Task: estimate the optB86b-vdW result for BaPtSi2Sn (I4mm, no. 107).
Answer: formation energy -0.64 eV/atom

Task: estimate the PBEsol result for Ti3VC3N (R3m) (remark: without LO-TO splitting).
Answer: highest zone-center phonon frequency 731 cm-1